formula	space group	system	theory	remark	result
gas-phase reaction Si(CF3)Cl3 → Si(CF3)Cl2 + Cl	-	-	a collision-limit estimate on PBE0-D3(BJ)	not checked against measurements	log10 of an upper bound on the high-pressure rate constant in s⁻¹ (200 °C) -31.8; log10 of an upper bound on the high-pressure rate constant in s⁻¹ (300 °C) -23.2; log10 of an upper bound on the high-pressure rate constant in s⁻¹ (400 °C) -17.1
IrO2	P4_2/mnm, tetragonal	copper interstitial (Cu_i)	PBEsol on r²SCAN geometries	not checked against measurements; a structure wasn't relaxed in its final electronic state	solution energy (against bulk Cu) 3.11 eV
S_Mo in Mo3Si(110) (Si-terminated, site depth 2.4 Å)	-	-	RPBE on rescaled rev-vdW-DF2 geometries	the same calculation in rev-vdW-DF2 missed its lab check on pure metals	substitution energy (S taken from gaseous H2S minus H2, Mo returned to solid Mo) 2.39 eV; segregation energy (from the like site 4.1 Å deep, negative if this site is favored) 0.21 eV
4H-SiC	-	hydrogen interstitial (H_i), 4H polytype, charge 0, spin 1/2, about C3v symmetry, nucleus: Si with 4 C at 1.88 to 1.90 Å, 3.65 Å from the atom with the most spin, mean of 3 alike	HSE06	this charge is never the stable one; the isotropic part lacks core polarization	isotropic ²⁹Si hyperfine coupling a -8.78 MHz; axial ²⁹Si hyperfine coupling b (A∥ = a + 2b) -0.67 MHz